Crystal  Symmetry  Functional  Hole effective mass at 7° from the a* axis [m_e]  Effective mass of holes at 7° to the c-axis [m_e]  Hole effective mass along the b axis [m_e]
Ba1 Mo4 O16 Y2  #15  r2SCAN meta-GGA  4.0  8.8  16